First-principles data

Ba3AlSb3 (space group Cmce) by r²SCAN+rVV10 => rms displacement along one axis at 298 K (Ba) 0.120 Å, rms displacement along one axis at 298 K (Al) 0.108 Å, rms displacement along one axis at 298 K (Sb) 0.114 Å
Mn2InTaO6 (space group R3, #146) by r²SCAN+U => rms displacement along one axis at 298 K (Mn) 0.083 Å, rms displacement along one axis at 298 K (In) 0.065 Å, rms displacement along one axis at 298 K (Ta) 0.059 Å, rms displacement along one axis at 298 K (O) 0.081 Å
α-sodium aluminum dioxide by r²SCAN => rms displacement along one axis at 298 K (Na) 0.081 Å, rms displacement along one axis at 298 K (Al) 0.057 Å, rms displacement along one axis at 298 K (O) 0.062 Å
CrVO4-type titanium(III) orthophosphate (space group Cmcm, #63) by r²SCAN+U => rms displacement along one axis at 298 K (Ti) 0.067 Å, rms displacement along one axis at 298 K (P) 0.062 Å, rms displacement along one axis at 298 K (O) 0.079 Å
RhTeCl (space group C2/m, #12) by r²SCAN+rVV10 => rms displacement along one axis at 298 K (Rh) 0.089 Å, rms displacement along one axis at 298 K (Te) 0.091 Å, rms displacement along one axis at 298 K (Cl) 0.106 Å
Cr3MoSe8 (space group Pm, #6) by r²SCAN+rVV10 => rms displacement along one axis at 298 K (Cr) 0.083 Å, rms displacement along one axis at 298 K (Mo) 0.077 Å, rms displacement along one axis at 298 K (Se) 0.086 Å
Sc3MgRu2 (space group P4/mmm) by r²SCAN => rms displacement along one axis at 298 K (Sc) 0.082 Å, rms displacement along one axis at 298 K (Mg) 0.106 Å, rms displacement along one axis at 298 K (Ru) 0.075 Å
LuAP (lutetium orthoaluminate) by r²SCAN => rms displacement along one axis at 298 K (Lu) 0.059 Å, rms displacement along one axis at 298 K (Al) 0.056 Å, rms displacement along one axis at 298 K (O) 0.065 Å
Rh2Si (space group Pnma) by r²SCAN => rms displacement along one axis at 298 K (Rh) 0.066 Å, rms displacement along one axis at 298 K (Si) 0.074 Å
Ta2Ni21B6 (space group Fm-3m) by r²SCAN => rms displacement along one axis at 298 K (Ta) 0.065 Å, rms displacement along one axis at 298 K (Ni) 0.065 Å, rms displacement along one axis at 298 K (B) 0.072 Å
LuCuS2 (space group Pnma, #62) by r²SCAN => rms displacement along one axis at 298 K (Lu) 0.087 Å, rms displacement along one axis at 298 K (Cu) 0.129 Å, rms displacement along one axis at 298 K (S) 0.089 Å
novgorodovaite (Ca2(C2O4)Cl2·2H2O) by r²SCAN => rms displacement along one axis at 298 K (Ca) 0.096 Å, rms displacement along one axis at 298 K (H) 0.175 Å, rms displacement along one axis at 298 K (C) 0.090 Å, rms displacement along one axis at 298 K (O) 0.109 Å, rms displacement along one axis at 298 K (Cl) 0.115 Å
elemental potassium (K) (space group Im-3m, #229) by r²SCAN => rms displacement along one axis at 298 K (K) 0.370 Å
Zn4Ta2O9 (space group P-3c1, #165) by r²SCAN => rms displacement along one axis at 298 K (Zn) 0.088 Å, rms displacement along one axis at 298 K (Ta) 0.064 Å, rms displacement along one axis at 298 K (O) 0.082 Å
BaSrCaSeO6 (space group F-43m, #216) by r²SCAN => rms displacement along one axis at 298 K (Ba) 0.073 Å, rms displacement along one axis at 298 K (Sr) 0.106 Å, rms displacement along one axis at 298 K (Ca) 0.067 Å, rms displacement along one axis at 298 K (Se) 0.055 Å, rms displacement along one axis at 298 K (O) 0.106 Å
Ba3Y2Cu2PtO10 (space group C2/m, #12) by r²SCAN => rms displacement along one axis at 298 K (Ba) 0.087 Å, rms displacement along one axis at 298 K (Y) 0.066 Å, rms displacement along one axis at 298 K (Cu) 0.073 Å, rms displacement along one axis at 298 K (Pt) 0.057 Å, rms displacement along one axis at 298 K (O) 0.087 Å
ilmenite-type magnesium metagermanate by r²SCAN => rms displacement along one axis at 298 K (Mg) 0.068 Å, rms displacement along one axis at 298 K (Ge) 0.053 Å, rms displacement along one axis at 298 K (O) 0.064 Å
NaCuC2 (space group P4/mmm) by r²SCAN => rms displacement along one axis at 298 K (Na) 0.166 Å, rms displacement along one axis at 298 K (Cu) 0.146 Å, rms displacement along one axis at 298 K (C) 0.126 Å
Mn5GaSe8 (space group F-43m) by r²SCAN => rms displacement along one axis at 298 K (Mn) 0.112 Å, rms displacement along one axis at 298 K (Ga) 0.104 Å, rms displacement along one axis at 298 K (Se) 0.110 Å
niobium(IV) oxide (NbO2) (space group P-1, #2) by r²SCAN => rms displacement along one axis at 298 K (Nb) 0.065 Å, rms displacement along one axis at 298 K (O) 0.079 Å
Sr2Bi2O2Se3 (space group C2/m, #12) by r²SCAN => rms displacement along one axis at 298 K (Sr) 0.110 Å, rms displacement along one axis at 298 K (Bi) 0.107 Å, rms displacement along one axis at 298 K (O) 0.108 Å, rms displacement along one axis at 298 K (Se) 0.124 Å
Ba3Fe2O5Te (space group P4/mmm, #123) by r²SCAN => rms displacement along one axis at 298 K (Ba) 0.083 Å, rms displacement along one axis at 298 K (Fe) 0.075 Å, rms displacement along one axis at 298 K (O) 0.091 Å, rms displacement along one axis at 298 K (Te) 0.092 Å
Mg2NF (space group I41/amd) by r²SCAN => rms displacement along one axis at 298 K (Mg) 0.073 Å, rms displacement along one axis at 298 K (N) 0.067 Å, rms displacement along one axis at 298 K (F) 0.111 Å
Hf3GeO8 (space group I-42m) by r²SCAN => rms displacement along one axis at 298 K (Hf) 0.062 Å, rms displacement along one axis at 298 K (Ge) 0.060 Å, rms displacement along one axis at 298 K (O) 0.078 Å